According to r2SCAN+rVV10, Cu4NiPt4IrTe11I4 (C2/m) has a ΔE$_f$ of -0.2 eV atom⁻¹.
At the DFT-r2SCAN level, Ba2LaCu2TaO9 (P4/mmm) shows an incompressibility of 161 GPa.
According to DFT-r2SCAN, TiRu$_2$Zn$_2$ (I4/mmm) has a D$_{calc}$ of 9.11 g/cm3, an energy above the lowest-energy combination of other phases of 95 meV/atom, a cohesive energy E$_c$ of 4.38 eV atom⁻¹ and a density of states at the Fermi energy of 0.84 per eV per atom.
At the DFT-r2SCAN level, ZrNbSi (P4/nmm) shows a D$_{calc}$ of 6.46 g/cm3, an energy above the lowest-energy combination of other phases of 13 meV/atom, a cohesive energy E$_c$ of 6.39 eV atom⁻¹ and a density of states at the Fermi energy of 0.41 per eV per atom.
According to DFT-r2SCAN, NbGaAl(013) (Imm2) has a γ$_{surf}$ of 1.1 J/m².
According to DFT-r2SCAN, ScTaN (P4/nmm) has a ΔE$_f$ of -1.4 eV atom⁻¹.
According to DFT-PBEsol, NaSr$_4$O$_4$F (I4/m) has a ΔE$_f$ of -2.7 eV atom⁻¹.
At the HSEsol level, AgAl$_{27}$Sn$_{14}$Te$_{14}$ (P1) shows a net spin moment of 0.0 μ_B/atom.
At the r2SCAN+rVV10 level, Li$_3$InTe$_3$ (Cmc2$_1$) shows an average volume per atom of 28 Å³ per atom.
According to DFT-r2SCAN, U4Hf5P10 (C2/m) has a largest site-resolved magnetic moment of 2.07 μ_B, a net magnetization of 0.00 T, a magnitude of the spin polarization at the Fermi level of 0.00 % and a ferromagnetic stabilization energy relative to the lowest competing magnetic order of -9.2 meV per magnetic atom.
According to DFT-r2SCAN, Mg$_8$Cd$_3$InTe$_{12}$(010) (P1) has a γ$_{surf}$ of 0.3 J/m².
At the DFT-r2SCAN level, NaCuSe (P4/nmm) shows an incompressibility of 46 GPa.
At the DFT-r2SCAN level, ZrWMo(301) (Imma) shows a γ$_{surf}$ of 3.1 J/m².
At the DFT-r2SCAN level, CsNbTe$_2$(0001) (P6$_3$/mmc) shows a γ$_{surf}$ of 0.3 J/m².
At the DFT-r2SCAN level, AcRu$_2$Si$_2$ (I4/mmm) shows an average volume per atom of 19 Å³ per atom.
At the DFT (LDA) level, SrY$_8$Si$_9$ (Cmcm) shows a shear modulus of 64 GPa and a Young modulus of 154 GPa.
At the TASK level, BeGeN$_2$ (I-42d) shows an excess of the minimum direct energy gap over E$_g$ (DFT, TASK functional) of 0.07 eV.
At the r2SCAN+U level, LiFeO$_2$ (Pnma) shows a shear modulus of 90 GPa and a Young modulus of 225 GPa.
According to DD-r2SCANH, Be$_2$B$_2$PN$_5$ (C2) has an E$_g$^dir − E$_g$ (DD-r2SCANH) of 0.36 eV.
According to DFT-r2SCAN, Ti$_2$CuHg (P4/nmm) (remark: the magnetic order is undecided) has a largest site-resolved magnetic moment of 0.62 μ_B, a net magnetization of 0.00 T, a magnitude of the spin polarization at the Fermi level of 0.00 % and a ferromagnetic stabilization energy relative to the lowest competing magnetic order of 0.0 meV per magnetic atom.
At the r2SCAN+rVV10 level, Os$_2$TiSn (Fm-3m) shows a D$_{calc}$ of 14.73 g/cm3, an energy above the lowest-energy combination of other phases of 70 meV/atom and a cohesive energy E$_c$ of 6.72 eV atom⁻¹.
According to r2SCAN+rVV10, CsGaSe3 (P21/c) has a shear modulus of 7 GPa and a Young modulus of 19 GPa.
According to DFT-r2SCAN, LaPd$_2$ (Fd-3m) has an incompressibility of 114 GPa.
At the DFT-PBEsol level, CsSrRu$_4$As$_4$ (P4/mmm) shows a ΔE$_f$ of -0.5 eV atom⁻¹.